[HISS] InFeB2O6 (R-3), Al substituting for In, 1 in 4 (remark: not the ground state): calculated widest gap near the Fermi level = 4.483 eV, calculated gap between filled and empty levels = 4.483 eV, net spin moment of the cell = 20 μB, largest spin moment on one atom = 4.327 μB
[SOGGA11-X] cubic BaSi2, Bi_Si, 1 out of 32 (remark: doubtful): calculated widest gap near the Fermi level = 1.298 eV, calculated gap between filled and empty levels = 1.298 eV [measured: undoped BaSi2 (orthorhombic): band gap = 1.3 eV (polycrystal, resistivity vs temperature)]
[DD-r2SCANH] BaO6V2 (C222): calculated widest gap near the Fermi level = 5.846 eV, calculated gap between filled and empty levels = 5.846 eV
[HISS] Ga2In2P3Sb (P1): calculated widest gap near the Fermi level = 0.871 eV, calculated gap between filled and empty levels = 0.871 eV